Computed values

the gas-phase ligand exchange W(CH3)6 + BH3 → WH(CH3)5 + BH2CH3
functional: ωB97X-D3(BJ)
length of the newly formed W–H bond in the first product: 1.68 Å
Mayer bond order of the first product's new tungsten–hydrogen bond: 0.91
first product's Hirshfeld charge on tungsten: 0.58 e
interatomic distance R(B-C) of the newly created bond in the second product: 1.56 Å
B–C Mayer bond order in the second product (new bond): 1.16
Hirshfeld charge of the boron atom in the second product: 0.18 e

the reactant complex of the gas-phase protolysis WH2Cp2 + H2O2 → WH(OOH)Cp2 + H2, singlet
functional: ωB97X-D3(BJ)
interatomic distance R(W-H) for the bond cleaved during the reaction: 1.71 Å
Mayer bond order (MBO) of the W–H bond cleaved during the reaction: 0.86
interatomic distance R(H-O) for the bond cleaved during the reaction: 0.99 Å
Mayer bond order (MBO) of the H–O bond cleaved during the reaction: 0.91
d(W–O) for the bond formed by the reaction: 3.64 Å
MBO(W–O) for the bond formed during the reaction: 0.00

ligand redistribution WH3(O)Cl(g) + BH3(g) → WH4(O)(g) + BH2Cl(g)
functional: ωB97X-D3(BJ)
length of the newly formed W–H bond in the first product: 1.78 Å
Mayer bond order of the first product's new tungsten–hydrogen bond: 0.95
first product's Hirshfeld charge on tungsten: 0.59 e